Computed values

With DFT-PBEsol, we obtain for Zr4Cu3AuIn4 [P-43m] a mixing energy relative to ZrAuIn and ZrCuIn in the F-43m structure of 11.20 meV per atom.